First-principles data

We ran r2SCAN on NiRh₄Ir₇ (P1̄) and found that its NN Ni–Ir separation is 2.65 Å, its shortest Ir–Ir bond length is 2.66 Å and its NN Rh–Ir separation is 2.67 Å. When Ba₂InAl (Imm2) is calculated with r2SCAN (remark: metallic, and in good metals electrons carry most of the heat), the Pugh's ductility index (B/G) is 1.72, the longitudinal elastic wave velocity (vl) is 3.18 km s⁻¹, the speed of sound (transverse waves) is 1.82 km s⁻¹, the mean acoustic wave velocity is 2.02 km s⁻¹, the Debye temperature θD is 183 K and the minimum phonon thermal conductivity is 0.35 W/m-K. When Ba₂Pt₂In (Immm) is calculated with r2SCAN, the cell volume per atom is 27.8 Å^3/atom. We ran r2SCAN on Mn₄Zn₂CN (P3̄m1) and found that its electric field gradient (EFG) Vzz at nitrogen nuclei is 1.33 ×10²¹ V/m², its N-site field-gradient asymmetry parameter is 0.25, its magnitude of the N quadrupole coupling constant is 0.657 MHz and its N NQR frequency ν_NQR (highest line) is 0.533 MHz. We ran r2SCAN on AlVMoO₇ (Pnma) and found that its me* (DOS) is 11 m_e, its effective density of states for electrons at T = 300 K is 9e+20 per cm³, its spacing of the two lowest CBs is 0.00 eV, its hole effective mass is 4.4 m_e, its hole density-of-states effective mass is 5.7 m_e and its Nv at 300 K is 3.4e+20 per cm³. When C₁₆H₁₄O₆Zn (P2₁) is calculated with r2SCAN+rVV10, the stiffness coefficient c11 is 21.3 GPa, the stiffness coefficient c12 is 12.9 GPa, the stiffness coefficient c13 is 14.2 GPa, the stiffness coefficient c22 is 33.2 GPa, the stiffness coefficient c23 is 7.0 GPa and the stiffness coefficient c33 is 71.4 GPa. We ran r2SCAN shifted to the HSE06 gap on KSb3O4Cl2 (Amm2) and found that its a-axis refractive index at 589 nm is 2.30, its refractive index n along [010] at λ = 589 nm is 2.30 and its index of refraction along c at a wavelength of 589 nm is 2.13. When ScZr₂ZnN (P4/mmm) is calculated with r2SCAN, the electric field gradient (EFG) Vzz at nitrogen nuclei is 0.58 ×10²¹ V/m², the N-site field-gradient asymmetry parameter is 0.00, the magnitude of the N quadrupole coupling constant is 0.286 MHz and the N NQR frequency ν_NQR (highest line) is 0.215 MHz. When Cs₂TlInF₆ (Fm3̄m) is calculated with r2SCAN, the Eg (r2SCAN, no SOC) is 4.60 eV. We ran r2SCAN+rVV10 on Tl₄Ce₃NpS₈ (R3̄m) and found that its formation enthalpy is -1.63 eV per atom. We ran r2SCAN on Ni₉InGa₂ (P4/mmm) and found that its NN Ni–Ga separation is 2.48 Å, its shortest Ni–Ni bond length is 2.49 Å and its NN Ni–In separation is 2.55 Å. We ran r2SCAN on Y2PtSi3 (Imm2) and found that its DOS at the Fermi level (SOC included) is 0.41 per eV per atom and its E_coh (SOC) is 5.56 eV per atom.